Simulation summary

Cu2ZnSnS4 (P-42c) by r2SCAN+SOC -> energy relative to the I-4 structure 0.99 meV/atom
AlPS4 (I222) by PET-OMAD-S+D3(BJ) (machine-learned potential) (remark: doubtful: it relaxed to a cell whose proportions differ from the given one's by over 8%) -> energy relative to the I-4 structure 23.58 meV/atom
AlAsO4 (Cmmm) by r2SCAN+D3(BJ) (remark: doubtful: it includes the strain energy of another functional's geometry) -> energy relative to the I-4 structure -68.76 meV/atom